TaPt3 [P21/m] was studied in HSE, where its lattice constant a equals 4.887 Å, its lattice constant b equals 5.524 Å, its lattice constant c equals 9.305 Å and its cell angle β equals 100.65 degrees.